First-principles data

According to PET-MAD-S 1.6 (machine-learned potential), Ba2Ca4Sr3Mg3 (C2/m) has a polycrystalline shear modulus in the Voigt-Reuss-Hill approximation of 8.30 GPa, a Young's modulus E in the Hill approximation of 21.05 GPa, a highest Γ-point phonon frequency of the simulation cell of 172.3 1/cm, a mixing enthalpy with respect to P4/mmm Ba2SrMg and P4/mmm Ca2SrMg of 13.69 meV/atom, a Hill-averaged Poisson ratio of 0.268 and a polycrystalline longitudinal sound velocity of 3.290 km/s.
According to SevenNet-l3i5 (machine-learned potential), MoTa2B4 (Immm, no. 71) has a polycrystalline shear modulus in the Voigt-Reuss-Hill approximation of 105.2 GPa, a Young's modulus E in the Hill approximation of 279.5 GPa, a Hill-averaged Poisson ratio of 0.329, a polycrystalline longitudinal sound velocity of 5.970 km/s, a transverse acoustic velocity vT in polycrystalline form of 3.013 km/s and a θD from elastic constants of 462.8 K.
According to MACE-MPA-0+D3(BJ) (machine-learned potential), CuScSe2 (P-3m1, no. 164) has a polycrystalline shear modulus in the Voigt-Reuss-Hill approximation of 21.56 GPa, a Young's modulus E in the Hill approximation of 59.60 GPa, a C11 of 126.8 GPa, a C12 of 61.48 GPa, a C13 of 57.07 GPa and a C33 of 159.1 GPa.
At the PET-OMAD-S (machine-learned potential) level, HfZnCu2Se4 (I-4, no. 82) shows a polycrystalline shear modulus in the Voigt-Reuss-Hill approximation of 16.01 GPa, a Young's modulus E in the Hill approximation of 44.53 GPa, a C11 of 81.28 GPa, a C12 of 60.46 GPa, a C13 of 60.95 GPa and a C33 of 83.24 GPa.
At the SevenNet-0 (machine-learned potential) level, Ga4AlP2Bi3 (R3m, no. 160) shows a polycrystalline shear modulus in the Voigt-Reuss-Hill approximation of 12.99 GPa, a Young's modulus E in the Hill approximation of 35.23 GPa, a C11 of 54.07 GPa, a C12 of 29.97 GPa, a C13 of 32.99 GPa and a C33 of 71.46 GPa.
According to SevenNet-l3i5 (machine-learned potential), CaLaNi2Si4 (Amm2) has a polycrystalline shear modulus in the Voigt-Reuss-Hill approximation of 40.74 GPa, a Young's modulus E in the Hill approximation of 108.0 GPa, a Hill-averaged Poisson ratio of 0.326, a polycrystalline longitudinal sound velocity of 5.705 km/s, a transverse acoustic velocity vT in polycrystalline form of 2.902 km/s and a θD from elastic constants of 372.7 K.
According to DFT (PBEsol), In2Ga3N3As2 (R3m) has a polycrystalline shear modulus in the Voigt-Reuss-Hill approximation of 41.01 GPa, a Young's modulus E in the Hill approximation of 107.7 GPa, a C11 of 154.1 GPa, a C12 of 61.63 GPa, a C13 of 56.86 GPa and a C33 of 215.0 GPa.
According to PET-OMat-S (machine-learned potential), Fe4Y4BC3 (I4mm, no. 107) has a polycrystalline shear modulus in the Voigt-Reuss-Hill approximation of 69.61 GPa, a Young's modulus E in the Hill approximation of 166.7 GPa, a highest Γ-point phonon frequency of the simulation cell of 567.0 1/cm, a mixing enthalpy with respect to P4/nmm YFeB and P4/nmm YFeC of -0.031 meV/atom, a Hill-averaged Poisson ratio of 0.197 and a polycrystalline longitudinal sound velocity of 5.695 km/s.
At the PET-OMat-S (machine-learned potential) level, InPd6Hf (P4/mmm, no. 123) shows a polycrystalline shear modulus in the Voigt-Reuss-Hill approximation of 63.12 GPa, a Young's modulus E in the Hill approximation of 166.7 GPa, a C11 of 214.5 GPa, a C12 of 123.9 GPa, a C13 of 128.0 GPa and a C33 of 201.1 GPa.
At the SevenNet-l3i5 (machine-learned potential) level, AgNi6Sb (P-6m2, no. 187) shows a polycrystalline shear modulus in the Voigt-Reuss-Hill approximation of 53.82 GPa, a Young's modulus E in the Hill approximation of 146.7 GPa, a C11 of 245.7 GPa, a C12 of 146.6 GPa, a C13 of 134.7 GPa and a C33 of 282.2 GPa.
At the PBEsol+D3(BJ) level, MgLiP (R-3m, no. 166) shows a polycrystalline shear modulus in the Voigt-Reuss-Hill approximation of 41.78 GPa, a Young's modulus E in the Hill approximation of 100.6 GPa, a C11 of 121.1 GPa, a C12 of 34.04 GPa and a C13 of 23.75 GPa.
At the rVV10 level, MgAsSe3 (R-3) shows a polycrystalline shear modulus in the Voigt-Reuss-Hill approximation of 16.26 GPa, a Young's modulus E in the Hill approximation of 41.07 GPa, a C11 of 80.23 GPa, a C12 of 23.81 GPa, a C13 of 11.50 GPa and a C33 of 33.63 GPa.
According to MACE-MPA-0+D3(BJ) (machine-learned potential), ordered Cd0.2Mg0.8S0.4Se0.6 (R3m, no. 160) has a polycrystalline shear modulus in the Voigt-Reuss-Hill approximation of 15.86 GPa, a Young's modulus E in the Hill approximation of 43.28 GPa, a C11 of 81.84 GPa, a C12 of 43.30 GPa, a C13 of 35.85 GPa and a C33 of 84.37 GPa.
According to DFT (PBEsol), In2Cd2O5 (R3m, no. 160) has a polycrystalline shear modulus in the Voigt-Reuss-Hill approximation of 26.63 GPa, a Young's modulus E in the Hill approximation of 74.83 GPa, a C11 of 175.9 GPa, a C12 of 133.6 GPa, a C13 of 92.72 GPa and a C33 of 194.7 GPa.
According to DFT (PBEsol), Zn3Hg3SeS3Te2 (Cm, no. 8) has a polycrystalline shear modulus in the Voigt-Reuss-Hill approximation of 19.59 GPa, a Young's modulus E in the Hill approximation of 52.59 GPa, a highest Γ-point phonon frequency of the simulation cell of 299.2 1/cm, a mixing enthalpy with respect to Cm Hg3Zn3Se4Te2 and Cm Hg3Zn3S4Te2 of -0.080 meV/atom, a Hill-averaged Poisson ratio of 0.342 and a polycrystalline longitudinal sound velocity of 3.503 km/s.
According to MACE-MPA-0 (machine-learned potential), Cu4Li2Pt (I4/mmm, no. 139) has a polycrystalline shear modulus in the Voigt-Reuss-Hill approximation of 38.05 GPa, a Young's modulus E in the Hill approximation of 99.52 GPa, a C11 of 160.5 GPa, a C12 of 35.30 GPa, a C13 of 65.80 GPa and a C33 of 121.8 GPa.
According to PET-OMAD-S (machine-learned potential), MoPt5 (P-62m) has a polycrystalline shear modulus in the Voigt-Reuss-Hill approximation of 78.46 GPa, a Young's modulus E in the Hill approximation of 214.9 GPa, a C11 of 400.0 GPa, a C12 of 228.3 GPa, a C13 of 198.9 GPa and a C33 of 426.1 GPa.
According to PET-OMat-S (machine-learned potential), ordered K2Se0.5Te0.5 (R-3m, no. 166) has a polycrystalline shear modulus in the Voigt-Reuss-Hill approximation of 7.27 GPa, a Young's modulus E in the Hill approximation of 18.64 GPa, a C11 of 23.57 GPa, a C12 of 9.47 GPa, a C13 of 9.67 GPa and a C33 of 23.78 GPa.
At the DFT (PBEsol) level, SrCrO4 (I41/amd) shows a polycrystalline shear modulus in the Voigt-Reuss-Hill approximation of 21.16 GPa, a Young's modulus E in the Hill approximation of 57.35 GPa, a C11 of 122.9 GPa, a C12 of 17.00 GPa and a C13 of 38.74 GPa.
According to MACE-MPA-0 (machine-learned potential), Co6N (P-31m, no. 162) has a polycrystalline shear modulus in the Voigt-Reuss-Hill approximation of 88.36 GPa, a Young's modulus E in the Hill approximation of 228.0 GPa, a C11 of 310.9 GPa, a C12 of 126.8 GPa, a C13 of 108.9 GPa and a C33 of 320.5 GPa.
At the DFT (r2SCAN) level, SrH2 (Fm-3m) shows a polycrystalline shear modulus in the Voigt-Reuss-Hill approximation of 26.62 GPa, a Young's modulus E in the Hill approximation of 64.42 GPa, a C11 of 74.14 GPa, a C12 of 18.49 GPa, a C44 of 25.84 GPa and a highest Γ-point phonon frequency of the simulation cell of 1036 1/cm.
According to DFT (PBEsol), ordered Zn0.2Cd0.2Hg0.6S0.2Te0.8 (Cm, no. 8) has a polycrystalline shear modulus in the Voigt-Reuss-Hill approximation of 15.85 GPa, a Young's modulus E in the Hill approximation of 42.64 GPa, a highest Γ-point phonon frequency of the simulation cell of 260.1 1/cm, a mixing enthalpy with respect to Cm Cd2Hg3STe4 and Cm Zn2Hg3STe4 of 2.182 meV/atom, a Hill-averaged Poisson ratio of 0.345 and a polycrystalline longitudinal sound velocity of 3.076 km/s.
According to PET-OMat-S (machine-learned potential), GaAgZr (F-43m, no. 216) has a polycrystalline shear modulus in the Voigt-Reuss-Hill approximation of 35.81 GPa, a Young's modulus E in the Hill approximation of 95.86 GPa, a C11 of 130.5 GPa, a C12 of 83.08 GPa, a C44 of 47.18 GPa and a Hill-averaged Poisson ratio of 0.339.
At the PET-OMAD-S (machine-learned potential) level, Au2GeSe2Te (Imm2, no. 44) shows a polycrystalline shear modulus in the Voigt-Reuss-Hill approximation of 11.77 GPa, a Young's modulus E in the Hill approximation of 33.22 GPa, a Hill-averaged Poisson ratio of 0.412, a polycrystalline longitudinal sound velocity of 3.155 km/s, a transverse acoustic velocity vT in polycrystalline form of 1.222 km/s and a θD from elastic constants of 138.5 K.